Computed values

formula & system & theory & remark & vibrational frequency in the harmonic approximation [1/cm] \\
\hline
α-cristobalite SiO$_2$(101) surface with 4.9 single silanol groups per nm² & band of the bend of OH bonded to Si (one mode per cell) at the reacting site after the step O-H* + Ir(EtCp)(cod) → O-Ir(cod)* + EtCpH (cod = 1,5-cyclooctadiene), cell area 1.6 nm² & rev-vdW-DF2 & such values missed their lab check in r2SCAN+rVV10; the product may have lower forms & 1047 \\